At the HSE06-D3(BJ)//r2SCAN+rVV10 level, the etch step (*O)3SiCl + HF(g) → (*O)2SiClF + *OH (HF breaking the Si-O back bond) on Cl-terminated α-cristobalite SiO2(101) (4.9 Cl nm⁻²) (periodic slab with a lateral area of 1.63 nm²) (remark: not checked against measurements) shows an initial-state adsorption energy E_ad (negative for binding) of -0.19 eV, an E(product) − E(separated reactants) of 0.64 eV and a relative energy of the product at the best site found (separated reactants as zero) of -0.22 eV.